Cu2O(100) with 5.6 bridging OH per nm² (a model of copper's native oxide) versus amorphous SiO2 with 4.1 OH per nm², initial uptake of bis(acetylacetonato)dicarbonylruthenium with no inhibitor, precursor at 10 Pa / transition-state theory on HSE06-D3(BJ)//r2SCAN+rVV10 (no better than guessing on published processes) (remark: r2SCAN+rVV10 missed its lab check on sticking probabilities; first steps on ideal surfaces, not a film's selectivity; one patch of a glass that a learned potential made; the limits are for a further step that takes 1 s or no time; the slab has a lower form; this approach missed its lab check on selectivity; uptake on SiO2 is rough; uptake on oxidised Cu is rough) / lower bound of log10 of the oxidized-Cu-to-SiO2 uptake-rate ratio at 150 °C: -4.4 / upper bound of the log10 uptake-rate ratio of oxidised Cu to SiO2 at 150 °C: 2.5